Computed values

| formula | symmetry | method | result |
|---|---|---|---|
| manganese gallium oxide MnGa2O4 | I-4 | r2SCAN+U | field gradient Vzz (Mn) 5.53 ×10²¹ V/m²; field gradient's asymmetry (Mn) 0.00; quadrupole coupling size (Mn) 44.2 MHz; highest NQR line (Mn) 13.2 MHz; field gradient Vzz (O) -7.63 ×10²¹ V/m²; field gradient's asymmetry (O) 0.67 |
| indium tin selenide InSnSe | P-3m1 | r2SCAN+rVV10 | field gradient Vzz (Se) -16.2 ×10²¹ V/m²; field gradient's asymmetry (Se) 0.00 |
| La2Ir5Ge3 | Ibam | r2SCAN meta-GGA | field gradient Vzz (La) 7.79 ×10²¹ V/m²; field gradient's asymmetry (La) 0.39; quadrupole coupling size (La) 38.8 MHz; highest NQR line (La) 8.19 MHz |
| SbICl4 | P1 | r2SCAN+rVV10 | field gradient Vzz (Sb) -26.4 ×10²¹ V/m²; field gradient's asymmetry (Sb) 0.13; quadrupole coupling size (Sb) 346 MHz; highest NQR line (Sb) 103 MHz; field gradient Vzz (I) 170 ×10²¹ V/m²; field gradient's asymmetry (I) 0.15 |